{"compound": "unsupported 6-cation-layer slab model of the rutile (P42/mnm) TiO2 (110) surface", "system": "bare 2×1 supercell of 38 Å² with 2 Dy substituting for Ti and 1 O vacancy, dopants in cation layer 2 from the surface", "method": "PBEsol on r2SCAN+rVV10 geometries", "remark": "the same calculation in r2SCAN+rVV10 missed its lab check", "segregation energy of Dy from the film's middle, negative if favorable [eV per Dy]": -0.222}